Calculated properties

[LDA on r2SCAN geometries] Re (P63/mmc), coherent twin boundary on (10-12) (remark: not checked against measurements): fault energy per unit area = 726 mJ/m²